Calculated properties

lutetium scandate [R3c, #161] was studied in r2SCAN meta-GGA, where its high-frequency dielectric constant ε∞ (r2SCAN) equals 4.20.
YBiHf2O8 [Fmm2, #42] was studied in r2SCAN meta-GGA, where its high-frequency dielectric constant ε∞ (r2SCAN) equals 5.25.